Simulation summary

Q: What does DFT (PBEsol) give for CoNi4Ru3 (Cmm2)?
A: The N(E) within ~0.2 eV of EF is 1.295 states/eV per atom, the spin polarization around the Fermi energy is 0.28 % and the largest atomic spin magnetic moment is 0.957 μ_B.

Task: estimate the DFT (r2SCAN) result for Au2Ag6P (Immm, #71).
Answer: N(E) within ~0.2 eV of EF 0.291 states/eV per atom, polycrystalline shear modulus in the Voigt-Reuss-Hill approximation 23.45 GPa, modulus of elasticity (Hill average) 65.81 GPa, VRH Poisson's ratio 0.403, longitudinal sound speed in the polycrystalline material 3.539 km s⁻¹ and transverse acoustic velocity vT in polycrystalline form 1.428 km s⁻¹

Task: estimate the DFT (PBEsol) result for CoAu5Al2Bi2 (P3m1, #156) (keeping the CoAu5In2Bi2 lattice) (remark: doubtful).
Answer: N(E) within ~0.2 eV of EF 0.486 states/eV per atom

Q: What does MS-PBEl give for WMo3TiC5 (Amm2, #38)?
A: The N(E) within ~0.2 eV of EF is 0.452 states/eV per atom.

Q: What does rev-vdW-DF2 give for Sc2RuIr (Fm-3m)?
A: The N(E) within ~0.2 eV of EF is 0.446 states/eV per atom, the average electron speed at the Fermi level is 7.510 10⁵ m/s, the polycrystalline shear modulus in the Voigt-Reuss-Hill approximation is 77.48 GPa, the modulus of elasticity (Hill average) is 201.1 GPa, the stiffness matrix element C11 is 285.5 GPa and the stiffness matrix element C12 is 105.8 GPa.

Q: What does hybrid DFT (HSE06) give for InMoN2 (Pmm2)?
A: The N(E) within ~0.2 eV of EF is 0.305 states/eV per atom and the average electron speed at the Fermi level is 5.953 10⁵ m/s.

Q: What does DFT (r2SCAN) give for LuIrFeB2 (I-4m2, #119)?
A: The N(E) within ~0.2 eV of EF is 0.438 states/eV per atom.

Task: estimate the HISS result for Mn5Ge (P-62m, #189).
Answer: N(E) within ~0.2 eV of EF 0.534 states/eV per atom

Q: What does DFT (PBEsol) give for ordered Mg0.25Zn0.75Pt (I4/mmm, #139) (biaxial ε∥ = +2.4%, (100) plane)?
A: The N(E) within ~0.2 eV of EF is 0.238 states/eV per atom, the ΔE vs. the undeformed cell is 10.45 meV/atom and the average in-plane stress (σxx + σyy)/2 (tensile > 0) is 4.548 GPa.

Task: estimate the DFT (r2SCAN) result for molybdenum diphosphide (P6/mmm, #191).
Answer: N(E) within ~0.2 eV of EF 0.596 states/eV per atom

Task: estimate the DFT-LDA result for TiAg (Pm-3m, #221).
Answer: N(E) within ~0.2 eV of EF 1.339 states/eV per atom, average electron speed at the Fermi level 2.452 10⁵ m/s, spin polarization around the Fermi energy 6.05 % and largest atomic spin magnetic moment 0.595 μ_B

Task: estimate the DFT (PBEsol) result for BaAlBr6 (Fm-3m, #225) (at a pressure of 3 GPa).
Answer: N(E) within ~0.2 eV of EF 1.071 states/eV per atom